Relaxed structures from a DFT study of one HF molecule in amorphous SiO2 of ordinary density, built by bond switching

They can include metastable forms, forms that only their symmetry keeps from distorting, and reference structures, such as a clean host or a free molecule. Many lattices were held, and may come from another functional. Learned potentials proposed many of the starting structures, and made any amorphous part.

A cell of the film with one added HF (1 F, 1 H, 72 O and 36 Si atoms), relaxed in r2SCAN+rVV10:
110
Lattice="11.7756 0.2864 0.1297 0.2856 11.2206 -0.2458 0.1298 -0.2514 12.2346" pbc="T T T"
O 3.242 4.195 -0.001
Si 11.578 8.227 0.116
O 9.633 4.508 0.346
O 10.283 9.177 0.309
O 1.119 2.72 0.419
O 6.552 5.273 0.613
O 0.376 0.263 0.687
O 5.484 10.916 0.781
Si 8.874 9.673 0.949
O 3.535 1.738 0.954
Si 2.603 3.061 0.964
O 8.625 2.264 1.219
O 0.845 7.979 1.224
O 9.129 11.043 1.75
Si 4.645 0.971 1.857
O 8.296 8.624 2.029
O 5.877 1.959 2.195
Si 6.322 5.253 2.208
O 2.717 6.306 2.166
Si 0.092 0.311 2.302
Si 9.084 1.34 2.444
O 2.525 3.666 2.464
Si 1.382 7.142 2.484
O 4.815 4.874 2.562
O 10.651 1.631 2.745
O 11.609 10.4 2.744
O 6.69 6.711 2.772
O 7.199 4.108 2.92
O 0.238 6.044 2.856
Si 3.281 5.013 2.962
O 9.31 6.389 3.026
O 1.402 0.748 3.127
Si 8.071 7.455 3.114
O 3.993 0.513 3.264
Si 6.76 2.63 3.374
O 8.118 1.779 3.66
O 1.728 8.11 3.729
Si 10.687 6.71 3.811
O 10.659 8.324 3.982
Si 2.641 0.512 4.145
Si 10.953 9.887 4.135
O 3.112 5.162 4.549
O 9.573 10.627 4.519
O 7.964 8.008 4.62
O 2.853 10.298 4.641
O 5.893 2.59 4.75
Si 1.778 9.15 4.965
O 2.634 1.654 5.293
O 10.802 6.027 5.251
O 12.079 10.114 5.277
O 6.88 0.298 5.73
F 7.822 4.815 5.704
Si 8.64 10.901 5.816
Si 6.154 1.707 6.081
Si 3.182 5.201 6.152
Si 7.989 8.01 6.233
H 7.538 4.135 6.302
O 2.143 8.387 6.327
O 4.288 6.272 6.647
O 8.358 9.539 6.638
Si 3.25 2.11 6.721
O 1.787 5.769 6.731
O 3.407 3.72 6.752
Si 10.566 6.462 6.788
O 6.568 7.498 6.762
O 9.184 0.781 6.934
O 4.752 1.483 6.852
O 9.092 7.075 6.935
O 7.232 2.55 6.992
Si 1.441 7.264 7.258
O 11.603 7.621 7.28
Si 5.558 6.578 7.593
O 10.784 5.14 7.651
Si 8.464 1.888 7.86
O 2.301 1.621 7.955
O 6.061 5.066 7.994
O 9.356 3.101 8.383
O 2.016 7.492 8.732
Si 10.569 4.078 8.818
O 5.254 7.439 8.938
O 11.867 3.136 8.957
O 7.818 1.056 9.089
Si 1.5 2.194 9.252
Si 5.901 4.431 9.479
O 6.011 2.831 9.686
O 2.407 3.359 9.878
O 4.477 4.925 10.06
O 10.252 4.931 10.156
Si 7.103 1.804 10.333
O 7.1 5.121 10.29
Si 2.146 7.387 10.329
O 1.218 1.064 10.414
Si 5.122 8.048 10.432
O 5.692 9.56 10.572
Si 3.082 4.514 10.753
O 2.147 5.828 10.792
O 3.544 8.053 10.812
O 0.84 8.12 10.948
O 8.244 2.671 11.068
O 6.435 0.708 11.287
O 6.013 7.192 11.496
Si 9.971 5.548 11.631
Si 7.092 5.999 11.631
O 10.732 1.969 11.688
O 8.638 6.489 11.748
Si 6.496 10.448 11.663
Si 0.489 1.268 11.865
O 7.905 9.723 12.026
O 11.196 6.452 12.134
Si 9.393 2.736 12.189

A cell of the film with one added HF (1 F, 1 H, 72 O and 36 Si atoms), relaxed in r2SCAN+rVV10:
110
Lattice="11.7756 0.2864 0.1297 0.2856 11.2206 -0.2458 0.1298 -0.2514 12.2346" pbc="T T T"
O 3.24 4.199 -0.006
Si 11.566 8.221 0.108
H 3.092 9.268 0.185
O 9.63 4.521 0.346
O 10.279 9.177 0.295
O 1.123 2.719 0.414
O 6.572 5.256 0.637
O 0.349 0.266 0.677
O 5.549 10.945 0.808
O 3.542 1.738 0.941
Si 8.876 9.676 0.941
Si 2.607 3.058 0.958
F 3.014 9.7 1.023
O 8.632 2.289 1.235
O 0.817 7.951 1.22
O 9.12 11.055 1.725
Si 4.65 0.985 1.861
O 8.313 8.633 2.036
O 5.863 2.007 2.191
Si 6.329 5.254 2.231
O 2.72 6.31 2.163
Si 0.094 0.295 2.295
Si 9.084 1.342 2.446
O 2.533 3.668 2.457
Si 1.388 7.149 2.483
O 4.818 4.887 2.57
O 11.601 10.384 2.733
O 10.651 1.615 2.756
O 6.699 6.72 2.775
O 0.248 6.046 2.867
O 7.196 4.128 2.998
Si 3.28 5.017 2.962
O 9.313 6.396 3.048
O 1.397 0.744 3.122
Si 8.077 7.469 3.119
O 4.002 0.546 3.272
Si 6.749 2.627 3.392
O 8.107 1.769 3.658
O 1.725 8.116 3.727
Si 10.7 6.711 3.821
O 10.664 8.32 4.019
Si 2.642 0.518 4.135
Si 10.957 9.89 4.136
O 9.57 10.621 4.511
O 3.108 5.167 4.55
O 7.944 8.01 4.629
O 2.867 10.305 4.639
O 5.886 2.571 4.763
Si 1.785 9.164 4.954
O 0.313 9.848 5.139
O 2.614 1.661 5.285
O 10.815 6.005 5.254
O 6.874 0.273 5.73
Si 8.643 10.901 5.814
Si 6.153 1.691 6.099
Si 3.184 5.199 6.154
Si 7.992 8.017 6.242
O 2.141 8.396 6.319
O 4.293 6.274 6.645
O 8.392 9.532 6.648
Si 3.242 2.103 6.712
O 1.794 5.777 6.742
O 4.732 1.459 6.844
O 3.405 3.717 6.752
Si 10.579 6.453 6.788
O 6.575 7.508 6.795
O 9.191 0.78 6.924
O 9.079 7.022 6.898
O 7.208 2.505 7.024
Si 1.445 7.276 7.252
O 11.602 7.623 7.284
Si 5.548 6.587 7.609
O 10.801 5.136 7.654
O 2.29 1.617 7.947
Si 8.46 1.883 7.852
O 6.074 5.089 8.001
O 9.36 3.096 8.369
O 2.031 7.52 8.727
Si 10.564 4.068 8.815
O 11.865 3.136 8.966
O 5.205 7.449 8.953
O 7.867 1.044 9.108
Si 1.496 2.185 9.248
Si 5.913 4.417 9.468
O 6.027 2.818 9.671
O 2.409 3.347 9.875
O 4.483 4.906 10.047
O 10.227 4.928 10.143
Si 7.121 1.796 10.326
O 7.095 5.107 10.304
Si 2.136 7.381 10.319
O 1.212 1.057 10.412
Si 5.117 8.043 10.453
O 5.669 9.555 10.612
Si 3.09 4.5 10.742
O 2.161 5.824 10.765
O 0.844 8.122 10.95
O 3.523 8.075 10.867
O 8.237 2.679 11.081
O 6.444 0.698 11.27
O 5.989 7.164 11.509
Si 9.957 5.549 11.616
Si 7.086 5.981 11.645
O 10.729 1.986 11.682
O 8.626 6.494 11.745
Si 6.511 10.453 11.674
Si 0.483 1.271 11.863
O 7.91 9.699 12.009
O 11.19 6.452 12.097
Si 9.392 2.747 12.193

A cell of the film with one added HF (1 F, 1 H, 72 O and 36 Si atoms), relaxed in r2SCAN+rVV10:
110
Lattice="11.7756 0.2864 0.1297 0.2856 11.2206 -0.2458 0.1298 -0.2514 12.2346" pbc="T T T"
O 3.251 4.206 0.009
Si 11.582 8.227 0.114
O 9.638 4.507 0.329
O 10.288 9.182 0.304
O 1.123 2.729 0.404
O 6.586 5.258 0.627
O 0.381 0.272 0.695
O 5.494 10.926 0.79
Si 8.878 9.681 0.938
O 3.532 1.742 0.957
Si 2.602 3.068 0.963
O 8.608 2.28 1.221
O 0.852 7.994 1.221
O 9.132 11.048 1.746
Si 4.638 0.976 1.865
O 8.293 8.627 2.011
O 5.862 1.976 2.207
Si 6.323 5.251 2.217
O 2.718 6.316 2.18
Si 0.093 0.338 2.31
Si 9.077 1.349 2.438
O 2.518 3.674 2.463
O 4.811 4.875 2.546
Si 1.381 7.152 2.483
O 10.641 1.65 2.731
O 0.229 6.054 2.831
O 6.68 6.717 2.775
O 11.619 10.426 2.76
O 7.186 4.123 2.984
Si 3.28 5.015 2.964
O 9.289 6.385 3.032
O 1.404 0.788 3.121
Si 8.062 7.469 3.101
O 3.983 0.498 3.262
Si 6.748 2.626 3.394
O 8.11 1.774 3.659
O 1.709 8.113 3.736
Si 10.681 6.717 3.789
O 10.632 8.332 3.94
Si 2.63 0.533 4.149
Si 10.944 9.889 4.129
O 9.567 10.636 4.523
O 3.134 5.157 4.554
O 7.946 8.033 4.605
O 2.809 10.32 4.645
O 5.891 2.581 4.77
Si 1.756 9.157 4.972
O 10.812 6.035 5.23
O 2.679 1.677 5.283
O 12.041 10.077 5.301
O 6.879 0.296 5.756
Si 8.631 10.893 5.82
F 11.481 1.836 6.017
Si 6.164 1.721 6.116
Si 3.173 5.199 6.159
Si 7.979 8.009 6.218
H 10.729 1.352 6.333
O 2.132 8.393 6.332
O 8.375 9.526 6.646
Si 3.254 2.113 6.73
O 1.768 5.774 6.709
O 4.269 6.277 6.668
O 6.56 7.482 6.738
O 3.395 3.727 6.776
Si 10.568 6.451 6.77
O 9.208 0.777 6.936
O 4.758 1.496 6.881
O 9.066 7.02 6.875
O 7.246 2.531 7.017
Si 1.428 7.264 7.252
O 11.584 7.618 7.281
O 10.772 5.126 7.627
Si 5.55 6.58 7.599
Si 8.465 1.894 7.874
O 2.303 1.603 7.953
O 6.071 5.078 7.992
O 9.406 3.062 8.404
O 2.009 7.481 8.725
Si 10.592 4.08 8.816
O 5.271 7.454 8.938
O 11.911 3.182 8.991
O 7.84 1.035 9.098
Si 1.522 2.183 9.255
Si 5.916 4.426 9.468
O 6.024 2.824 9.669
O 2.472 3.311 9.889
O 4.497 4.925 10.065
O 10.255 4.954 10.138
Si 7.105 1.793 10.326
O 7.112 5.106 10.294
Si 2.144 7.362 10.32
O 1.211 1.053 10.411
Si 5.122 8.034 10.443
O 5.68 9.548 10.594
Si 3.103 4.498 10.75
O 2.143 5.796 10.763
O 3.543 8.02 10.811
O 0.842 8.101 10.941
O 8.242 2.662 11.065
O 6.423 0.704 11.277
O 6.013 7.171 11.503
Si 9.977 5.551 11.621
Si 7.101 5.984 11.634
O 10.727 1.96 11.695
O 8.642 6.491 11.744
Si 6.492 10.45 11.667
Si 0.49 1.268 11.864
O 7.909 9.732 12.017
O 11.196 6.452 12.143
Si 9.39 2.734 12.185

A cell of the film with one added HF (1 F, 1 H, 72 O and 36 Si atoms), relaxed in r2SCAN+rVV10:
110
Lattice="11.7756 0.2864 0.1297 0.2856 11.2206 -0.2458 0.1298 -0.2514 12.2346" pbc="T T T"
O 3.235 4.21 0.008
Si 11.587 8.243 0.1
O 9.655 4.521 0.345
O 10.301 9.208 0.283
O 1.124 2.711 0.418
O 6.587 5.24 0.609
O 0.365 0.256 0.694
O 5.506 10.924 0.788
O 3.548 1.746 0.945
Si 8.888 9.691 0.925
Si 2.605 3.063 0.963
O 0.857 8.001 1.207
O 8.631 2.306 1.251
O 9.112 11.062 1.731
Si 4.655 0.981 1.854
O 8.342 8.621 2.002
O 5.874 1.984 2.205
Si 6.324 5.248 2.2
O 2.703 6.305 2.165
Si 0.083 0.293 2.312
Si 9.08 1.35 2.454
O 2.526 3.665 2.464
O 4.809 4.886 2.527
Si 1.379 7.156 2.468
O 6.688 6.722 2.731
O 11.577 10.38 2.746
O 10.649 1.619 2.761
O 0.207 6.075 2.822
O 7.182 4.131 2.99
Si 3.28 5.013 2.957
O 1.402 0.709 3.131
O 9.281 6.399 3.103
Si 8.051 7.484 3.098
O 3.997 0.503 3.247
Si 6.749 2.631 3.404
O 8.112 1.781 3.672
O 1.7 8.109 3.728
Si 10.688 6.726 3.821
Si 2.654 0.497 4.139
O 10.646 8.32 4.086
Si 10.944 9.899 4.16
O 3.145 5.181 4.543
O 9.559 10.629 4.532
O 7.876 8.081 4.579
O 2.879 10.273 4.624
O 5.892 2.587 4.778
Si 1.777 9.159 4.957
O 0.315 9.862 5.144
F 0.594 3.457 5.232
O 10.882 5.967 5.242
O 2.678 1.62 5.29
H 11.831 4.52 5.307
O 6.87 0.294 5.75
Si 8.628 10.903 5.835
Si 6.165 1.72 6.124
Si 3.155 5.191 6.149
Si 7.95 8.025 6.19
O 2.125 8.395 6.322
O 8.356 9.523 6.648
Si 3.246 2.104 6.722
O 1.749 5.778 6.694
O 4.246 6.27 6.679
O 6.555 7.461 6.733
O 3.383 3.719 6.756
Si 10.567 6.46 6.774
O 9.067 7.017 6.774
O 4.754 1.501 6.887
O 9.191 0.758 6.959
O 7.242 2.524 7.034
Si 1.427 7.268 7.243
O 11.577 7.631 7.271
O 10.75 5.144 7.644
Si 5.538 6.568 7.596
O 2.289 1.602 7.947
Si 8.475 1.88 7.877
O 6.056 5.066 7.986
O 9.395 3.073 8.408
O 2.009 7.482 8.714
Si 10.58 4.079 8.825
O 5.274 7.449 8.936
O 11.907 3.189 8.979
O 7.857 1.049 9.127
Si 1.515 2.185 9.253
Si 5.914 4.424 9.468
O 6.023 2.827 9.69
O 2.468 3.312 9.884
O 4.497 4.927 10.071
O 10.258 4.954 10.148
Si 7.114 1.805 10.344
O 7.114 5.121 10.276
Si 2.148 7.364 10.309
O 1.202 1.058 10.412
Si 5.127 8.034 10.439
O 5.683 9.549 10.59
Si 3.099 4.5 10.747
O 2.139 5.799 10.752
O 3.546 8.021 10.803
O 0.849 8.111 10.926
O 8.237 2.684 11.095
O 6.434 0.708 11.29
O 6.013 7.171 11.504
Si 9.98 5.559 11.627
Si 7.1 5.983 11.627
O 10.726 1.967 11.702
O 8.641 6.492 11.747
Si 6.499 10.448 11.662
Si 0.485 1.261 11.87
O 7.91 9.717 12.008
O 11.196 6.47 12.138
Si 9.396 2.75 12.203

A cell of the film with one added HF (1 F, 1 H, 72 O and 36 Si atoms), relaxed in r2SCAN+rVV10:
110
Lattice="11.7756 0.2864 0.1297 0.2856 11.2206 -0.2458 0.1298 -0.2514 12.2346" pbc="T T T"
O 3.265 4.182 0.002
Si 11.599 8.246 0.1
O 9.671 4.528 0.329
O 10.315 9.213 0.295
O 1.152 2.695 0.434
O 6.612 5.207 0.605
O 0.383 0.243 0.686
Si 8.911 9.712 0.942
O 5.533 10.926 0.866
O 3.576 1.743 0.997
Si 2.63 3.057 0.979
O 0.872 7.991 1.205
O 8.664 2.333 1.274
O 9.148 11.089 1.734
Si 4.684 0.994 1.916
O 8.347 8.662 2.026
O 5.915 1.992 2.236
Si 6.35 5.249 2.196
O 2.74 6.324 2.175
Si 0.111 0.283 2.303
Si 9.12 1.37 2.47
O 2.54 3.684 2.47
O 4.836 4.886 2.528
Si 1.404 7.164 2.475
O 6.714 6.734 2.693
O 11.601 10.377 2.734
O 10.694 1.627 2.767
O 0.253 6.072 2.843
O 7.214 4.152 3.006
Si 3.309 5.027 2.96
O 9.326 6.409 3.01
O 1.436 0.691 3.115
Si 8.086 7.477 3.077
O 4.029 0.546 3.324
Si 6.795 2.651 3.425
O 8.163 1.809 3.693
O 1.737 8.138 3.717
Si 10.702 6.714 3.805
O 10.667 8.318 4.045
Si 10.963 9.889 4.143
Si 2.654 0.506 4.169
O 9.587 10.643 4.509
O 3.179 5.173 4.551
O 7.93 8.003 4.585
O 2.883 10.293 4.675
O 5.934 2.606 4.795
Si 1.786 9.159 4.971
O 0.321 9.86 5.139
O 10.807 5.972 5.219
O 2.582 1.662 5.297
O 6.892 0.28 5.695
Si 8.64 10.881 5.805
Si 6.159 1.68 6.109
Si 3.182 5.194 6.158
Si 7.972 7.989 6.199
O 2.1 8.368 6.329
O 8.409 9.494 6.606
Si 3.234 2.101 6.717
O 1.756 5.745 6.679
O 4.25 6.278 6.708
O 6.553 7.464 6.721
O 4.723 1.461 6.813
O 3.395 3.714 6.757
Si 10.545 6.401 6.756
O 9.049 6.978 6.847
O 9.17 0.723 6.984
O 7.202 2.461 7.081
Si 1.408 7.227 7.242
O 11.563 7.562 7.279
O 10.726 5.064 7.604
Si 5.555 6.579 7.61
Si 8.452 1.838 7.902
O 2.292 1.609 7.955
O 6.068 5.066 7.986
F 6.222 10.494 8.1
H 6.982 10.936 8.449
O 9.361 3.024 8.459
O 1.996 7.429 8.714
Si 10.559 4.047 8.823
O 11.881 3.144 8.973
O 5.312 7.448 8.959
O 7.823 0.993 9.165
Si 1.508 2.182 9.258
Si 5.919 4.42 9.465
O 6.034 2.82 9.701
O 2.43 3.333 9.887
O 4.493 4.908 10.054
O 10.258 4.952 10.131
O 7.12 5.105 10.279
Si 2.15 7.355 10.311
O 1.218 1.052 10.418
Si 7.101 1.801 10.389
Si 5.133 8.028 10.459
O 5.672 9.536 10.684
Si 3.102 4.496 10.754
O 2.153 5.801 10.794
O 3.546 8.018 10.789
O 0.857 8.117 10.925
O 8.255 2.656 11.108
O 6.411 0.707 11.329
O 6.003 7.14 11.521
Si 9.985 5.567 11.61
Si 7.105 5.967 11.629
O 10.748 1.968 11.712
O 8.642 6.492 11.737
Si 6.497 10.447 11.724
Si 0.506 1.255 11.875
O 7.93 9.744 12.028
O 11.201 6.478 12.118
Si 9.42 2.753 12.211

A cell of the film with one added HF (1 F, 1 H, 72 O and 36 Si atoms), relaxed in r2SCAN+rVV10:
110
Lattice="11.7756 0.2864 0.1297 0.2856 11.2206 -0.2458 0.1298 -0.2514 12.2346" pbc="T T T"
O 3.201 4.231 -0.011
Si 11.551 8.244 0.084
O 9.629 4.521 0.325
O 10.263 9.201 0.286
O 1.095 2.728 0.406
O 6.547 5.232 0.598
O 0.358 0.265 0.678
O 5.447 10.953 0.785
Si 8.862 9.691 0.946
O 3.517 1.781 0.952
Si 2.571 3.093 0.954
O 8.609 2.314 1.237
O 0.83 7.994 1.185
O 9.116 11.078 1.718
Si 4.622 1.011 1.857
O 8.337 8.648 2.056
O 5.86 1.998 2.191
Si 6.306 5.256 2.192
O 2.71 6.341 2.163
Si 0.067 0.307 2.291
Si 9.067 1.363 2.441
O 2.489 3.704 2.452
O 4.795 4.892 2.543
Si 1.37 7.176 2.456
O 10.637 1.639 2.744
O 6.686 6.729 2.709
O 11.577 10.394 2.719
O 0.229 6.078 2.837
O 7.173 4.143 2.977
Si 3.262 5.04 2.953
O 9.3 6.388 3.028
O 1.379 0.739 3.116
Si 8.064 7.46 3.095
O 3.973 0.557 3.267
Si 6.737 2.645 3.386
O 8.099 1.795 3.66
O 1.704 8.16 3.69
Si 10.681 6.717 3.804
O 10.639 8.326 4.021
Si 2.617 0.533 4.139
Si 10.931 9.896 4.121
O 3.109 5.179 4.543
O 9.549 10.645 4.479
O 7.91 7.985 4.604
O 2.845 10.321 4.644
O 5.873 2.602 4.758
Si 1.756 9.179 4.943
O 10.798 5.997 5.229
O 2.585 1.682 5.278
O 12.061 10.152 5.254
O 6.846 0.296 5.698
Si 8.608 10.906 5.773
Si 6.128 1.709 6.086
Si 3.158 5.208 6.149
Si 7.958 8.008 6.216
O 2.103 8.389 6.293
O 8.349 9.534 6.585
Si 3.215 2.115 6.708
O 3.377 3.726 6.749
O 1.754 5.774 6.71
O 4.255 6.28 6.659
O 4.708 1.472 6.828
Si 10.546 6.445 6.763
O 6.542 7.492 6.752
O 9.154 0.763 6.921
O 9.048 7.017 6.865
O 7.184 2.503 7.03
Si 1.406 7.271 7.23
O 11.564 7.616 7.257
O 10.751 5.121 7.625
Si 5.532 6.583 7.6
Si 8.441 1.881 7.842
O 2.263 1.615 7.936
O 6.049 5.075 7.98
O 9.345 3.073 8.389
O 1.988 7.514 8.698
Si 10.543 4.074 8.81
O 5.233 7.446 8.941
O 11.852 3.152 8.964
H 8.362 10.516 9.042
O 7.842 1.018 9.105
Si 1.478 2.185 9.243
F 8.392 9.636 9.389
Si 5.897 4.418 9.453
O 6.023 2.813 9.657
O 2.411 3.327 9.871
O 4.468 4.899 10.041
O 10.216 4.947 10.131
Si 7.095 1.793 10.336
O 7.086 5.106 10.28
Si 2.113 7.38 10.293
O 1.189 1.056 10.404
Si 5.089 8.036 10.442
O 5.621 9.554 10.613
Si 3.064 4.51 10.724
O 2.109 5.81 10.719
O 3.508 8.023 10.805
O 0.809 8.118 10.91
O 8.231 2.663 11.067
O 6.428 0.686 11.272
O 5.972 7.161 11.499
Si 9.945 5.563 11.609
Si 7.066 5.982 11.622
O 10.709 1.965 11.689
O 8.605 6.489 11.748
Si 6.46 10.437 11.675
Si 0.469 1.268 11.858
O 11.167 6.469 12.111
O 7.837 9.699 12.087
Si 9.381 2.749 12.188

A cell of the film with one added HF (1 F, 1 H, 72 O and 36 Si atoms), relaxed in r2SCAN+rVV10:
110
Lattice="11.4902 0.0023 0.0494 0.0017 11.7105 0.0344 0.0495 0.0341 11.5699" pbc="T T T"
O 4.951 4.157 0.228
O 2.558 5.839 0.203
Si 6.054 7.622 0.219
O 0.727 7.668 0.26
Si 1.241 2.062 0.366
Si 4.312 2.665 0.383
O 2.727 2.675 0.638
O 1.277 0.505 0.838
Si 8.144 4.202 1.138
O 5.087 6.675 1.099
O 0.194 2.981 1.212
Si 1.544 6.609 1.212
O 7.065 8.404 1.169
Si 6.79 1.515 1.438
O 7.914 2.665 1.543
Si 5.333 5.135 1.475
O 5.225 1.997 1.584
O 9.614 4.67 1.593
O 6.922 5.022 1.836
O 0.591 5.509 1.929
Si 11.087 4.238 2.111
O 9.263 9.257 2.06
O 2.397 7.458 2.322
Si 1.226 11.52 2.323
Si 7.807 8.721 2.537
O 2.149 10.18 2.485
O 11.174 11.057 2.615
O 7.136 0.54 2.651
O 4.356 4.692 2.658
O 0.171 8.473 2.818
Si 10.535 9.607 2.967
Si 1.746 8.718 3.111
O 1.698 0.97 3.3
O 7.058 9.823 3.438
O 7.866 7.42 3.495
O 10.89 3.827 3.682
Si 7.148 11.327 3.999
O 3.384 2.809 4.231
Si 4.188 4.204 4.174
O 10.069 9.599 4.506
Si 2.437 1.567 4.597
O 8.365 3.773 4.595
O 1.963 8.751 4.708
O 5.674 4.016 4.781
O 3.319 5.366 4.871
O 5.832 11.59 4.888
O 8.487 11.588 4.895
Si 9.933 3.615 4.974
O 9.817 6.821 5.038
Si 8.218 7.146 5.043
O 3.286 0.379 5.262
Si 7.098 4.319 5.466
Si 9.803 10.826 5.504
O 1.295 2.049 5.637
O 7.333 5.914 5.608
O 0.885 6.228 5.648
O 10.135 2.201 5.69
O 4.164 9.622 5.67
O 11.18 11.656 5.671
Si 4.536 11.205 5.755
O 7.878 8.386 6.023
Si 2.417 5.896 6.09
Si 10.826 6.186 6.123
Si 2.808 8.828 6.092
O 10.375 4.62 6.199
Si 11.416 1.416 6.268
O 3.071 7.302 6.588
O 7.108 3.585 6.908
O 9.56 10.194 6.963
O 2.406 4.723 7.19
Si 8.279 9.282 7.313
O 2.037 9.605 7.302
O 4.802 11.492 7.326
O 10.565 6.887 7.55
O 7.132 10.356 7.609
O 4.617 3.36 7.721
O 11.451 1.445 7.884
H 10.769 4.137 7.877
Si 6.162 3.376 8.202
Si 3.112 3.689 8.215
O 2.388 2.262 8.309
Si 5.698 10.549 8.285
O 5.102 9.047 8.461
O 8.612 8.361 8.583
F 11.193 4.169 8.723
Si 9.535 7.048 8.794
Si 1.177 1.39 8.922
O 8.57 5.77 8.898
Si 1.755 9.949 8.877
O 6.629 2.016 8.967
O 1.584 11.535 9.071
O 6.281 4.638 9.2
O 0.491 9.113 9.471
O 3.064 4.449 9.646
O 1.415 6.606 9.552
O 3.974 6.936 9.684
O 5.787 11.308 9.697
Si 4.287 8.524 9.756
O 2.969 9.443 9.83
Si 7.445 5.402 9.999
Si 6.033 1.1 10.173
Si 2.775 5.947 10.159
O 10.369 7.195 10.161
Si 0.407 7.683 10.249
O 0.845 2.016 10.379
O 4.639 1.823 10.614
O 6.902 6.752 10.704
O 8.083 4.42 11.107
O 5.188 8.765 11.069
O 6.969 0.959 11.494

A cell of the film with one added HF (1 F, 1 H, 72 O and 36 Si atoms), relaxed in r2SCAN+rVV10:
110
Lattice="11.4902 0.0023 0.0494 0.0017 11.7105 0.0344 0.0495 0.0341 11.5699" pbc="T T T"
O 4.946 4.168 0.234
O 2.554 5.845 0.198
Si 6.058 7.619 0.228
O 0.726 7.676 0.264
Si 1.254 2.053 0.378
Si 4.323 2.672 0.381
O 2.732 2.673 0.621
O 1.297 0.491 0.812
O 5.086 6.682 1.115
O 0.19 2.96 1.198
Si 8.126 4.188 1.151
Si 1.534 6.604 1.208
O 7.074 8.402 1.171
Si 6.791 1.508 1.446
Si 5.325 5.141 1.488
O 5.225 1.996 1.582
O 7.914 2.655 1.579
O 9.603 4.667 1.567
O 6.911 5.015 1.856
O 0.584 5.495 1.913
Si 11.074 4.231 2.083
O 9.266 9.274 2.057
O 2.386 7.443 2.328
Si 1.241 11.51 2.308
Si 7.818 8.718 2.538
O 2.157 10.169 2.476
O 7.127 0.517 2.648
O 11.186 11.064 2.595
O 4.338 4.692 2.66
O 0.169 8.479 2.817
Si 10.539 9.62 2.961
Si 1.745 8.71 3.112
O 1.712 0.967 3.279
O 7.062 9.809 3.446
O 7.897 7.413 3.487
O 10.874 3.792 3.64
Si 7.148 11.315 4.005
O 3.385 2.802 4.232
Si 4.181 4.203 4.178
O 10.085 9.625 4.5
Si 2.436 1.559 4.592
O 8.347 3.756 4.561
O 1.966 8.755 4.708
O 5.668 4.023 4.778
Si 9.92 3.61 4.943
O 3.309 5.357 4.881
O 5.829 11.582 4.887
O 8.481 11.583 4.91
Si 8.22 7.158 5.047
O 9.821 6.886 5.098
O 3.28 0.37 5.26
Si 7.102 4.318 5.45
Si 9.801 10.826 5.521
O 1.294 2.041 5.63
O 7.345 5.911 5.598
O 10.123 2.189 5.653
O 0.878 6.232 5.654
O 4.164 9.617 5.677
O 11.173 11.657 5.728
Si 4.534 11.199 5.756
O 7.823 8.405 5.999
O 10.358 4.618 6.133
Si 2.402 5.896 6.094
Si 10.818 6.16 6.143
Si 2.807 8.825 6.095
Si 11.402 1.442 6.267
O 3.067 7.298 6.591
O 7.111 3.583 6.892
O 9.556 10.157 6.963
O 2.387 4.72 7.198
Si 8.26 9.262 7.303
O 2.04 9.608 7.307
O 4.805 11.493 7.326
O 10.594 6.817 7.599
O 7.143 10.36 7.629
O 4.622 3.368 7.71
O 11.456 1.517 7.893
Si 6.171 3.384 8.189
Si 3.127 3.705 8.215
O 2.406 2.274 8.333
Si 5.703 10.556 8.289
O 8.587 8.304 8.546
O 5.109 9.054 8.466
Si 9.538 7.019 8.809
Si 1.193 1.388 8.905
O 8.593 5.732 8.949
Si 1.762 9.95 8.882
O 6.637 2.025 8.96
O 1.584 11.544 9.073
O 6.274 4.649 9.183
O 1.427 6.655 9.539
O 0.493 9.142 9.489
O 3.059 4.467 9.642
O 3.981 6.945 9.688
O 5.786 11.321 9.699
Si 4.296 8.531 9.762
O 2.982 9.46 9.834
Si 7.436 5.383 10.015
Si 6.043 1.113 10.17
Si 2.769 5.968 10.155
O 10.355 7.248 10.174
H 11.454 3.555 10.251
F 11.204 4.469 10.286
Si 0.4 7.703 10.255
O 0.813 2.051 10.368
O 4.648 1.839 10.608
O 6.899 6.737 10.72
O 8.02 4.369 11.122
O 5.198 8.767 11.075
O 6.977 0.973 11.492
